Relaxed structures from a DFT study of V on Pt's site at the coherent twin boundary on (111) in Pt (Fm-3m)

They can include metastable forms and reference structures, such as a clean host or a free molecule. Learned potentials proposed many of the starting structures, and made any amorphous part.

A guest at one site (Pt191V, net moment 2.2 μB), relaxed in r2SCAN:
192
Lattice="8.3613 -4.8274 0 0 9.6548 0 0 0 36.4897" pbc="T T T"
Pt 5.546 -3.202 2.237
Pt 1.363 -0.787 2.179
Pt 4.16 -0.785 2.227
Pt 6.962 -0.832 2.227
Pt 0 1.573 2.179
Pt 2.815 1.625 2.237
Pt 5.601 1.618 2.227
Pt 1.4 3.995 2.227
Pt 4.201 4.042 2.227
Pt 6.999 4.041 2.179
Pt 0 6.404 2.237
Pt 2.76 6.445 2.227
Pt 6.966 -4.022 4.476
Pt 2.781 -1.606 4.501
Pt 5.563 -1.606 4.511
Pt 1.396 0.806 4.476
Pt 4.189 0.812 4.511
Pt 6.97 0.793 4.511
Pt 0 3.211 4.501
Pt 2.798 3.222 4.511
Pt 5.58 3.222 4.501
Pt 1.391 5.621 4.511
Pt 4.172 5.639 4.511
Pt 0 8.043 4.476
Pt 4.184 -2.415 6.789
Pt 6.97 -2.415 6.771
Pt 0 0 6.755
Pt 2.785 -0.001 6.771
Pt 5.574 0 6.784
Pt 1.392 2.412 6.771
Pt 4.178 2.412 6.789
Pt 6.968 2.416 6.771
Pt 0 4.831 6.789
Pt 2.787 4.827 6.784
Pt 5.577 4.827 6.771
Pt 1.393 7.244 6.771
Pt 5.577 -3.22 9.081
Pt 1.394 -0.805 9.072
Pt 4.182 -0.806 9.084
Pt 6.969 -0.803 9.084
Pt 0 1.609 9.072
Pt 2.785 1.608 9.081
Pt 5.572 1.609 9.084
Pt 1.393 4.025 9.084
Pt 4.18 4.021 9.084
Pt 6.968 4.023 9.072
Pt 0 6.44 9.081
Pt 2.789 6.436 9.084
Pt 4.181 -2.414 11.385
Pt 6.968 -2.415 11.381
Pt 0 0 11.377
Pt 2.786 0 11.381
Pt 5.574 0 11.386
Pt 1.393 2.413 11.381
Pt 4.18 2.414 11.385
Pt 6.968 2.415 11.381
Pt 0 4.828 11.385
Pt 2.787 4.827 11.386
Pt 5.575 4.827 11.381
Pt 1.393 7.242 11.381
Pt 6.968 -4.023 13.653
Pt 2.787 -1.609 13.655
Pt 5.575 -1.609 13.656
Pt 1.393 0.804 13.653
Pt 4.18 0.804 13.656
Pt 6.968 0.805 13.656
Pt 0 3.218 13.655
Pt 2.787 3.218 13.656
Pt 5.575 3.219 13.655
Pt 1.393 5.633 13.656
Pt 4.181 5.632 13.656
Pt 0 8.046 13.653
Pt 5.574 -3.218 15.93
Pt 1.393 -0.804 15.93
Pt 4.181 -0.805 15.931
Pt 6.968 -0.805 15.931
Pt 0 1.609 15.93
Pt 2.787 1.609 15.93
Pt 5.574 1.609 15.931
Pt 1.393 4.023 15.931
Pt 4.181 4.023 15.931
Pt 6.968 4.023 15.93
Pt 0 6.437 15.93
Pt 2.787 6.437 15.931
Pt 4.181 -2.414 18.208
Pt 6.968 -2.414 18.208
Pt 0 0 18.208
Pt 2.787 0 18.208
Pt 5.574 0 18.208
Pt 1.393 2.413 18.208
Pt 4.181 2.414 18.208
Pt 6.968 2.414 18.208
Pt 0 4.827 18.208
Pt 2.787 4.827 18.208
Pt 5.574 4.827 18.208
Pt 1.393 7.241 18.208
Pt 6.968 -4.023 20.486
Pt 2.787 -1.609 20.485
Pt 5.574 -1.609 20.485
Pt 1.393 0.804 20.486
Pt 4.181 0.805 20.485
Pt 6.968 0.805 20.485
Pt 0 3.218 20.485
Pt 2.787 3.218 20.485
Pt 5.574 3.218 20.485
Pt 1.393 5.632 20.485
Pt 4.181 5.632 20.485
Pt 0 8.046 20.486
Pt 5.575 -3.219 22.761
Pt 1.393 -0.804 22.763
Pt 4.18 -0.804 22.76
Pt 6.968 -0.805 22.76
Pt 0 1.608 22.763
Pt 2.787 1.609 22.761
Pt 5.575 1.609 22.76
Pt 1.393 4.022 22.76
Pt 4.181 4.023 22.76
Pt 6.968 4.023 22.763
Pt 0 6.437 22.761
Pt 2.787 6.437 22.76
Pt 4.18 -2.414 25.03
Pt 6.968 -2.415 25.034
Pt 0 0 25.039
Pt 2.786 0 25.034
Pt 5.574 0 25.029
Pt 1.393 2.413 25.034
Pt 4.181 2.414 25.03
Pt 6.968 2.415 25.034
Pt 0 4.827 25.03
Pt 2.787 4.827 25.029
Pt 5.575 4.828 25.034
Pt 1.393 7.242 25.034
Pt 6.968 -4.023 27.343
Pt 2.785 -1.608 27.335
Pt 5.572 -1.609 27.332
Pt 1.394 0.805 27.343
Pt 4.182 0.806 27.332
Pt 6.969 0.803 27.332
Pt 0 3.215 27.335
Pt 2.789 3.218 27.332
Pt 5.577 3.22 27.335
Pt 1.393 5.63 27.332
Pt 4.18 5.634 27.332
Pt 0 8.046 27.343
Pt 4.178 -2.412 29.626
Pt 6.968 -2.416 29.644
Pt 2.785 0.001 29.644
Pt 5.574 0 29.632
Pt 1.393 2.411 29.644
Pt 4.184 2.415 29.626
Pt 6.97 2.415 29.644
Pt 0 4.824 29.626
Pt 2.787 4.827 29.632
Pt 5.577 4.828 29.644
Pt 1.392 7.243 29.644
Pt 0 0 29.661
Pt 5.58 -3.222 31.914
Pt 1.396 -0.806 31.939
Pt 4.189 -0.812 31.904
Pt 6.97 -0.793 31.904
Pt 0 1.611 31.939
Pt 2.781 1.606 31.914
Pt 5.563 1.606 31.904
Pt 1.391 4.034 31.904
Pt 4.172 4.015 31.904
Pt 6.966 4.022 31.939
Pt 0 6.444 31.914
Pt 2.798 6.433 31.904
Pt 6.999 -4.041 34.237
Pt 2.815 -1.625 34.178
Pt 5.601 -1.618 34.188
Pt 1.363 0.787 34.237
Pt 4.16 0.785 34.188
Pt 6.962 0.832 34.188
Pt 2.76 3.21 34.188
Pt 5.546 3.202 34.178
Pt 0 3.25 34.178
Pt 4.201 5.613 34.188
Pt 1.4 5.66 34.188
Pt 0 8.081 34.237
Pt 6.994 -2.458 36.453
Pt 4.181 -2.414 36.453
V 0 0 36.453
Pt 2.735 0 36.453
Pt 5.574 0 36.453
Pt 1.368 2.369 36.453
Pt 4.181 2.414 36.453
Pt 6.994 2.458 36.453
Pt 0 4.827 36.453
Pt 2.787 4.827 36.453
Pt 5.626 4.827 36.453
Pt 1.368 7.286 36.453
